Calculated properties

We ran DFT-PBEsol on a neutral S-site vacancy in Rb2Mn3S4 in Ibam (supercell of 36 atoms) (remark: not the ground state; doubtful: it relaxed to a cell whose proportions differ from the given one's by over 8%) and found that its net spin magnetic moment per cell is 58 μ_B and its largest on-site spin moment is 4.194 μ_B.
We ran rev-vdW-DF2 on a 2D slab of Hf2ZrS3Se3 in P31m (3L) and found that its effective mass of electrons is 0.42 m_0.
When a Ca2Pd6Ge3(10-10) slab in P-62m (film thickness 6.3 Å) is calculated with DFT-PBEsol, the workfunction is 3.5 eV.
We ran PET-OMat-S (machine-learned potential) on a Ni-on-Pt substitution in Y2Pt2Sn in P4/mbm (sublattice concentration 1/12) and found that its substitutional energy is 1.4 eV.
We ran DFT-PBEsol on Re substituting for Ge (site 2 of 2) in Ge3N4 in P31c (1 in 12) (remark: doubtful) and found that its calculated largest gap near EF is 1.472 eV.
When Li4BaBi2 in R-3m is calculated with DFT-HSE06, the calculated direct gap Eg,dir is 1.188 eV.
We ran DFT-r2SCAN on Si substituting for O (site 1 of 3) in Ta2O5 in Pmmn (2.5% Si) and found that its cell length a is 3.821 Å, its b is 13.16 Å, its lattice parameter c is 3.901 Å, its average bond length at the dopant site (2 nearest neighbors) is 2.040 Å and its relative change in volume per atom is 1.436 %.
We ran DFT-r2SCAN on a Pb-on-Sc substitution (site 2 of 4) in Sr3Sc4O9 in R3 (sublattice concentration 1/8) and found that its net spin magnetic moment per cell is 1 μ_B and its largest on-site spin moment is 0.169 μ_B.
When a Cs2TiBr5I(100) slab in I4mm (film thickness 15.3 Å) is calculated with DFT-HSE06, the ionisation energy is 6.7 eV.
We ran PET-OMAD-S (machine-learned potential) on SrAu2ZnSn in I-4m2 (remark: without LO-TO splitting) and found that its highest Γ-point phonon frequency is 158 cm^-1.
We ran DFT-r2SCAN on a Sn-on-Ge substitution in Ti2MoGe2Si4 in C222 (sublattice concentration 1/8) and found that its density of states within about 0.4 eV of the Fermi energy is 0.312 states/eV per atom.
We ran vdW-DF on SrV3O7 in Pmmn and found that its largest on-site spin moment is 0.991 μ_B.